DFT results

Calculations on LiMnF3 in Pc with r2SCAN+U yield a mass density of 3.51 g cm⁻³ and a signed distance to the hull of all other phases (positive above) of 34 meV/atom.